Computed values

DFT (r2SCAN) predicts that the Fe<sub>7</sub>Zn(101) surface (I4/mmm, no. 139) (Zn-terminated, with Fe beneath) has a WF of 4.5 eV.